First-principles data

DLPNO-CCSD(T)/CBS//B3LYP-D4 plus ωB97M-V/SMD solvation with no outer waters predicts that aqueous complex formation ([Pd(H2O)4]^2+ + NO3^- = [Pd(NO3)(H2O)3]^+ + H2O) (ligand, in any protonation state: nitrate) (remark: the same calculation in ωB97M-V/SMD missed its lab check; the method's mean absolute error on like measurements is 9.5 log units) has a lg K for complex formation at 25 °C of 6.6. r2SCAN-D4/SMD//B3LYP-D4 with no outer waters predicts that the aqueous equilibrium [Ca(H2O)9]²⁺ + NO3⁻ ⇌ [Ca(NO3)(H2O)6]⁺ + 3 H2O (ligand, in any protonation state: nitrate) (remark: the same calculation in ωB97M-V/SMD missed its lab check; the method's mean absolute error on like measurements is 8.8 log units) has a lg K for complex formation at 25 °C of 5.8. LC-ωPBE-D3(BJ)/SMD//B3LYP-D4 with no outer waters gives the inner-sphere complexation of [VCl(H2O)5]²⁺ with Cl⁻ in water to give [VCl2(H2O)4]⁺ and H2O (remark: the same calculation in ωB97M-V/SMD missed its lab check; the method's mean absolute error on like measurements is 8.8 log units) a lg K for complex formation at 25 °C of 8.4. ωB97M-V/SMD//B3LYP-D4 with no outer waters predicts that the aqueous equilibrium [GaF3(H2O)3] + F⁻ ⇌ [GaF4(H2O)2]⁻ + H2O (remark: this method missed its lab check; the method's mean absolute error on like measurements is 8.1 log units) has a lg K for complex formation at 25 °C of 14.6 and a standard free energy of reaction (ΔG°_r, 25 °C) of -83.3 kJ/mol. ωB97M-V/SMD//B3LYP-D4 with no outer waters predicts that the aqueous complexation reaction [Ru(NH2OH)(H2O)5]2+ + NH2OH = [Ru(NH2OH)2(H2O)4]2+ + H2O (ligand, in any protonation state: hydroxylamine) (remark: this method missed its lab check; the method's mean absolute error on like measurements is 8.1 log units) has a lg K for complex formation at 25 °C of 8.1 and a standard free energy of reaction (ΔG°_r, 25 °C) of -46.1 kJ/mol. ωB97M-V/SMD//B3LYP-D4 with no outer waters predicts that the reaction [Zn(H2O)6]²⁺ + C7H5N2⁻ ⇌ [Zn(C7H6N2)(OH)(H2O)2]⁺ + 3 H2O in aqueous solution (ligand, in any protonation state: benzimidazole) (remark: this method missed its lab check; the method's mean absolute error on like measurements is 8.1 log units) has a lg K for complex formation at 25 °C of 11.6 and a standard free energy of reaction (ΔG°_r, 25 °C) of -66.3 kJ/mol. PBE0-D3(BJ)/SMD//B3LYP-D4 with 12 explicit outer waters predicts that aqueous complex formation ([Pt(H2O)4]^2+ + NO3^- = [Pt(NO3)(H2O)3]^+ + H2O) (ligand, in any protonation state: nitrate) (remark: the same calculation in ωB97M-V/SMD missed its lab check; the method's mean absolute error on like measurements is 2.2 log units) has a lg K for complex formation at 25 °C of 0.7. ωB97M-V/C-PCM//B3LYP-D4 with no outer waters predicts that the conversion of [Fe(H2O)6]²⁺ to dissolved [Fe(C3H2O4)(H2O)4] in water with uptake of one C3H2O4²⁻ and loss of 2 H2O (ligand, in any protonation state: malonate) (remark: the same calculation in ωB97M-V/SMD missed its lab check) has a lg K for complex formation at 25 °C of 19.0. LC-ωPBE-D3(BJ)/SMD//B3LYP-D4 with no outer waters gives the aqueous equilibrium [Au(H2O)2]⁺ + C3H2O4²⁻ ⇌ [Au(C3H3O4)(OH)]⁻ + H2O (ligand, in any protonation state: malonate) (remark: the same calculation in ωB97M-V/SMD missed its lab check; the method's mean absolute error on like measurements is 8.8 log units) a lg K for complex formation at 25 °C of 13.5. ωB97M-V/SMD//B3LYP-D4 with 12 explicit outer waters plus a DLPNO-CCSD(T) correction found without them gives [Bi(H2O)8]³⁺ + NH2OH ⇌ [Bi(NH2OH)(H2O)7]³⁺ + H2O in water (ligand, in any protonation state: hydroxylamine) (remark: the same calculation in ωB97M-V/SMD missed its lab check; the method's mean absolute error on like measurements is 2.3 log units) a lg K for complex formation at 25 °C of 6.2. PBE0-D3(BJ)/SMD//B3LYP-D4 with no outer waters predicts that the aqueous equilibrium [LaF4(H2O)3]⁻ + F⁻ ⇌ [LaF5]²⁻ + 3 H2O (remark: the same calculation in ωB97M-V/SMD missed its lab check; the method's mean absolute error on like measurements is 8.8 log units) has a lg K for complex formation at 25 °C of 11.3. r2SCAN-D4/SMD//B3LYP-D4 with no outer waters predicts that [Ir(H2O)6]³⁺ + NH2OH ⇌ [Ir(NH2OH)(H2O)5]³⁺ + H2O in water (ligand, in any protonation state: hydroxylamine) (remark: the same calculation in ωB97M-V/SMD missed its lab check; the method's mean absolute error on like measurements is 8.8 log units) has a lg K for complex formation at 25 °C of 13.8. ωB97M-V/SMD//B3LYP-D4 with 12 explicit outer waters plus a DLPNO-CCSD(T) correction found without them predicts that the reaction [Cd(H2O)7]²⁺ + C3H3N2⁻ ⇌ [Cd(C3H4N2)(OH)(H2O)4]⁺ + 2 H2O in aqueous solution (ligand, in any protonation state: imidazole) (remark: the same calculation in ωB97M-V/SMD missed its lab check; the method's mean absolute error on like measurements is 2.3 log units) has a lg K for complex formation at 25 °C of 11.9. PBE0-D3(BJ)/SMD//B3LYP-D4 with no outer waters predicts that aqueous complex formation ([Sr(H2O)9]^2+ + C2H3O2^- = [Sr(C2H3O2)(H2O)8]^+ + H2O) (ligand, in any protonation state: acetate) (remark: the same calculation in ωB97M-V/SMD missed its lab check; the method's mean absolute error on like measurements is 8.8 log units) has a lg K for complex formation at 25 °C of 3.0. ωB97M-V/SMD//B3LYP-D4 with 12 explicit outer waters predicts that the reaction [Fe(H2O)6]³⁺ + CO3²⁻ ⇌ [Fe(HCO3)(OH)(H2O)4]⁺ + H2O in aqueous solution (ligand, in any protonation state: carbonate) (remark: this method missed its lab check; the method's mean absolute error on like measurements is 1.8 log units) has a lg K for complex formation at 25 °C of 11.4 and a standard free energy of reaction (ΔG°_r, 25 °C) of -65.3 kJ/mol. ωB97M-V/SMD//B3LYP-D4 with 12 explicit outer waters gives the aqueous equilibrium [TiF5(H2O)]⁻ + F⁻ ⇌ [TiF6]²⁻ + H2O (remark: this method missed its lab check; the method's mean absolute error on like measurements is 1.8 log units) a lg K for complex formation at 25 °C of 2.2 and a standard free energy of reaction (ΔG°_r, 25 °C) of -12.4 kJ/mol. ωB97M-V/SMD//B3LYP-D4 with 12 explicit outer waters gives [In(H2O)6]^3+ + H2NSO3^- <=> [In(H2NSO3)(H2O)5]^2+ + H2O (aqueous) (ligand, in any protonation state: sulfamate) (remark: this method missed its lab check; the method's mean absolute error on like measurements is 1.8 log units) a lg K for complex formation at 25 °C of -0.8 and a standard free energy of reaction (ΔG°_r, 25 °C) of 4.3 kJ/mol. PBE0-D3(BJ)/SMD//B3LYP-D4 with 12 explicit outer waters predicts that the aqueous-phase ligand exchange [Mg(H2O)6]²⁺ + C4H4O6²⁻ → [Mg(C4H4O6)(H2O)5] + H2O (ligand, in any protonation state: L-tartrate) (remark: the same calculation in ωB97M-V/SMD missed its lab check; the method's mean absolute error on like measurements is 2.2 log units) has a lg K for complex formation at 25 °C of 5.8. r2SCAN-D4/SMD//B3LYP-D4 with no outer waters predicts that the aqueous equilibrium [Al(H2O)6]³⁺ + C7H5O2⁻ ⇌ [Al(C7H5O2)(H2O)5]²⁺ + H2O (ligand, in any protonation state: benzoate) (remark: the same calculation in ωB97M-V/SMD missed its lab check; the method's mean absolute error on like measurements is 8.8 log units) has a lg K for complex formation at 25 °C of 13.7. r2SCAN-D4/SMD//B3LYP-D4 with no outer waters gives the aqueous equilibrium [Ga(H2O)6]³⁺ + C6H4O2²⁻ ⇌ [Ga(C6H4O2)(H2O)4]⁺ + 2 H2O (ligand, in any protonation state: catecholate) (remark: the same calculation in ωB97M-V/SMD missed its lab check; the method's mean absolute error on like measurements is 8.8 log units) a lg K for complex formation at 25 °C of 42.5. ωB97M-V/SMD//B3LYP-D4 with 12 explicit outer waters predicts that the aqueous complexation reaction [Pt(H2O)4]2+ + NH2OH = [Pt(NH2OH)(H2O)3]2+ + H2O (ligand, in any protonation state: hydroxylamine) (remark: this method missed its lab check; the method's mean absolute error on like measurements is 1.8 log units) has a lg K for complex formation at 25 °C of 11.6 and a standard free energy of reaction (ΔG°_r, 25 °C) of -66.1 kJ/mol. ωB97M-V/SMD//B3LYP-D4 with 12 explicit outer waters predicts that the aqueous equilibrium [Ag(H2O)4]⁺ + NO3⁻ ⇌ [Ag(NO3)(H2O)3] + H2O (ligand, in any protonation state: nitrate) (remark: this method missed its lab check; the method's mean absolute error on like measurements is 1.8 log units) has a lg K for complex formation at 25 °C of -0.8 and a standard free energy of reaction (ΔG°_r, 25 °C) of 4.3 kJ/mol. ωB97M-V/SMD//B3LYP-D4 with 12 explicit outer waters gives the aqueous-phase ligand exchange [Ni(H2O)6]²⁺ + C4H4O5²⁻ → [Ni(C4H4O5)(H2O)5] + H2O (ligand, in any protonation state: L-malate) (remark: this method missed its lab check; the method's mean absolute error on like measurements is 1.8 log units) a lg K for complex formation at 25 °C of 8.3 and a standard free energy of reaction (ΔG°_r, 25 °C) of -47.1 kJ/mol. ωB97M-V/C-PCM//B3LYP-D4 with no outer waters gives [In(C3H4N2)(H2O)5]³⁺ + C3H4N2 ⇌ [In(C3H4N2)2(H2O)4]³⁺ + H2O in water (ligand, in any protonation state: pyrazole) (remark: the same calculation in ωB97M-V/SMD missed its lab check; a structure keeps a stray imaginary mode) a lg K for complex formation at 25 °C of 5.5.